Simulation summary

Calculations on NiPtLi₁₂ [P2/m] with MS-PBEl (remark: doubtful: it includes the strain energy of another functional's geometry) yield a formation energy referenced to the R3̄m phases of NiLi₆ and PtLi₆ of 0.125 meV per atom.